PBEsol gives ordered In0.5Sc0.5N [P3m1] (-1% [1-100] uniaxial strain) an energy relative to the unstrained cell of 0.653 meV/atom and a uniaxial stress, positive in tension of -1.338 GPa.

PBEsol gives CuAu-ordered In0.5Ga0.5Sb [P-4m2] (+0.8% [100] uniaxial strain) an energy relative to the unstrained cell of 0.344 meV/atom and a uniaxial stress, positive in tension of 0.490 GPa.

PET-OMAD-S (machine-learned potential) predicts that Al2LuLaO6 [R32] ((0001)-plane biaxial strain: +1%) has an energy relative to the unstrained cell of 2.959 meV/atom and a mean in-plane stress, positive in tension of 4.498 GPa.

PET-OMAD-S (machine-learned potential) gives MoW2Si6 [C222] (-0.75% [100] uniaxial strain) an energy relative to the unstrained cell of 0.834 meV/atom and a uniaxial stress, positive in tension of -2.697 GPa.

PBE gives ordered RuGe0.75Sn0.25 [R3] ((0001)-plane biaxial strain: +1.6%) an energy relative to the unstrained cell of 7.615 meV/atom and a mean in-plane stress, positive in tension of 4.820 GPa.

PBE+D3(BJ) gives Al2GaN3 [P3m1] ((0001)-plane biaxial strain: +3%) an energy relative to the unstrained cell of 26.26 meV/atom and a mean in-plane stress, positive in tension of 12.58 GPa.

LDA gives ordered Al0.5In0.5P0.5As0.5 [R3m] (biaxially strained by +1.6% in the (11-20) plane, cell otherwise fixed) (remark: doubtful: it includes the strain energy of another functional's geometry) an energy relative to the unstrained cell of 25.04 meV/atom.

MACE-MPA-0 (machine-learned potential) gives ReSr3H7 [P6_3/mmc] (-3% [0001] uniaxial strain) an energy relative to the unstrained cell of 3.426 meV/atom and a uniaxial stress, positive in tension of -2.399 GPa.

rev-vdW-DF2 predicts that a sheet of WSeTe (+1.2% biaxial strain in its plane) has an energy relative to the unstrained cell of 3.660 meV/atom and a mean in-plane stress, positive in tension of 1.431 N/m.

PBE gives ordered Ge0.25Si0.75 [C2] ((001)-plane biaxial strain: -4.5%) an energy relative to the unstrained cell of 45.90 meV/atom and a mean in-plane stress, positive in tension of -7.410 GPa.

SevenNet-l3i5 (machine-learned potential) gives Ba2YCu3O8 [P4/mmm] (-2% biaxial strain in the (001) plane) an energy relative to the unstrained cell of 9.079 meV/atom and a mean in-plane stress, positive in tension of -5.809 GPa.

PBEsol predicts that a sheet of HfSn2SSe5 (-1.5% biaxial strain in its plane) has an energy relative to the unstrained cell of 4.866 meV/atom and a mean in-plane stress, positive in tension of -1.267 N/m.

MACE-MPA-0 (machine-learned potential) predicts that Ag8YK [C2/m] ((001)-plane biaxial strain: -4.5%) has an energy relative to the unstrained cell of 12.19 meV/atom and a mean in-plane stress, positive in tension of -1.563 GPa.

PET-OMAD-S (machine-learned potential) gives ordered Cd0.25Zn0.75S0.75Te0.125Se0.125 [Pm] ((100)-plane biaxial strain: +2%) an energy relative to the unstrained cell of 6.368 meV/atom and a mean in-plane stress, positive in tension of 2.265 GPa.

PET-OMat-S (machine-learned potential) gives Pd6TaSc [P4/mmm] (+3% [110] uniaxial strain) an energy relative to the unstrained cell of 8.666 meV/atom and a uniaxial stress, positive in tension of 5.471 GPa.

Tersoff (force field) predicts that orthorhombic tridymite (silica) [C222_1] (-1.2% [100] uniaxial strain) has an energy relative to the unstrained cell of 0.502 meV/atom and a uniaxial stress, positive in tension of -0.864 GPa.

vdW-DF2 predicts that a sheet of SnSSe (uniaxial strain of -1.5% in the sheet plane, transverse to the shortest primitive vector) has an energy relative to the unstrained cell of 1.585 meV/atom and a uniaxial stress, positive in tension of -0.751 N/m.

PBEsol predicts that ordered Si1.5Ge0.5C [Imm2] (uniaxial ε_[100] = +1.6%, ε⊥ = 0) (remark: doubtful) has an energy relative to the unstrained cell of 2.164 meV/atom.

PET-OMat-S (machine-learned potential) predicts that ilmenite-type nickel titanate ((0001)-plane biaxial strain: +2.4%) has an energy relative to the unstrained cell of 13.89 meV/atom and a mean in-plane stress, positive in tension of 8.824 GPa.

LDA gives GaIn5P6 [Pm] (-4.5% [010] uniaxial strain) an energy relative to the unstrained cell of 15.75 meV/atom and a uniaxial stress, positive in tension of -4.720 GPa.

PET-OMAD-S (machine-learned potential) gives PbCoNb [F-43m] ((110)-plane biaxial strain: +1.5%) an energy relative to the unstrained cell of 5.319 meV/atom and a mean in-plane stress, positive in tension of 3.081 GPa.

PBE predicts that InSc5N6 [C2/m] ((001)-plane biaxial strain: +0.5%) has an energy relative to the unstrained cell of 0.623 meV/atom and a mean in-plane stress, positive in tension of 1.871 GPa.

PBEsol predicts that ordered PbS0.5Se0.5 [R-3m] (biaxially strained by +4.5% in the (0001) plane, cell otherwise fixed) has an energy relative to the unstrained cell of 38.63 meV/atom and a mean in-plane stress, positive in tension of 4.688 GPa.

MACE-MPA-0 (machine-learned potential) gives bronze-phase titanium dioxide ((010)-plane biaxial strain: +2.4%) an energy relative to the unstrained cell of 10.45 meV/atom and a mean in-plane stress, positive in tension of 5.405 GPa.

GFN1-xTB (tight binding) gives Bi2Pb2Se5 [P-3m1] ((0001)-plane biaxial strain: -1%) an energy relative to the unstrained cell of 1.373 meV/atom and a mean in-plane stress, positive in tension of -0.832 GPa.

PET-OMAD-S (machine-learned potential) gives YInGa2O6 [P-3m1] (-3% biaxial strain in the (0001) plane) an energy relative to the unstrained cell of 18.24 meV/atom and a mean in-plane stress, positive in tension of -8.718 GPa.

PBEsol gives cubic cesium hexafluoroaluminate [Fm-3m] (-1% [111] uniaxial strain) an energy relative to the unstrained cell of 0.125 meV/atom and a uniaxial stress, positive in tension of -0.146 GPa.

PET-OMat-S (machine-learned potential) predicts that Zn2HgCd3S6 [Cm] (uniaxial ε_[100] = +2.4%, ε⊥ = 0) has an energy relative to the unstrained cell of 3.904 meV/atom and a uniaxial stress, positive in tension of 2.118 GPa.

PBEsol predicts that BiTaO4 [I41/amd] (-3% uniaxial strain along [001], other dimensions held) has an energy relative to the unstrained cell of 12.08 meV/atom and a uniaxial stress, positive in tension of -8.176 GPa.

rigid-ion Morse (force field) predicts that ScAl3O6 [Cm] (+3.6% biaxial strain in the (100) plane, other dimensions held) has an energy relative to the unstrained cell of 36.67 meV/atom and a mean in-plane stress, positive in tension of 15.05 GPa.

PET-OMat-S+D3(BJ) (machine-learned potential) gives Na2Sb4O11 [R-3c] ((10-10)-plane biaxial strain: +1%) an energy relative to the unstrained cell of 1.679 meV/atom and a mean in-plane stress, positive in tension of 2.217 GPa.

CHGNet 0.3.0 (machine-learned potential) gives Ga2InN3 [I-4m2] ((001)-plane biaxial strain: +1%) an energy relative to the unstrained cell of 0.767 meV/atom and a mean in-plane stress, positive in tension of 0.917 GPa.